First-principles data

According to GGA-PBEsol, Zr on the Hf site in C15 HfZn2 in No. 227 (sublattice concentration 1/8) (remark: doubtful) has a density of states within about 0.4 eV of the Fermi level of 0.907 states/eV per atom.
At the GGA-PBE level, TiWCN in No. 156 shows a density of states within about 0.4 eV of the Fermi level of 0.352 states/eV per atom, a spin polarisation near the Fermi level of -4.40 % and a largest spin moment on one atom of 0.473 μB.
According to GGA-PBEsol, Ni substituting for Co in RhCo in P-6m2 (under +2% of biaxial strain in the (0001) plane, 12.5% Ni) has a density of states within about 0.4 eV of the Fermi level of 1.244 states/eV per atom, a spin polarisation near the Fermi level of -11.04 %, a net spin moment of the cell of 18.7 μB and a largest spin moment on one atom of 1.967 μB.
According to LDA, TaPtSe4 in No. 15 has a density of states within about 0.4 eV of the Fermi level of 0.504 states/eV per atom.
At the GGA-PBE level, PdNiSi2 in No. 26 shows a density of states within about 0.4 eV of the Fermi level of 0.287 states/eV per atom.
At the r2SCAN+rVV10 level, Cl on the S site (next to 3 Ti) in Na2CuTiS4 in No. 187 (25% Cl doping) shows a density of states within about 0.4 eV of the Fermi level of 0.319 states/eV per atom.
At the vdW-DF-cx level, KWN2F in Pmmm shows a density of states within about 0.4 eV of the Fermi level of 0.299 states/eV per atom.
At the GGA-PBE level, a neutral Ge vacancy (site 1 of 2) in SnGeSi3 in No. 160 (30-atom supercell) shows a density of states within about 0.4 eV of the Fermi level of 0.211 states/eV per atom.
At the optB88-vdW level, HfZrMo2W2 in Imm2 shows a density of states within about 0.4 eV of the Fermi level of 0.552 states/eV per atom.
According to revPBE, Ag substituting for Cu in SnCuPF in P4/mmm (25% Ag) has a density of states within about 0.4 eV of the Fermi level of 0.160 states/eV per atom.
At the GGA-PBE level, C14 Be2V in P63/mmc (remark: doubtful) shows a density of states within about 0.4 eV of the Fermi level of 0.679 states/eV per atom.
At the GGA-PBEsol level, NiAgCu2 in P21/m shows a density of states within about 0.4 eV of the Fermi level of 0.592 states/eV per atom.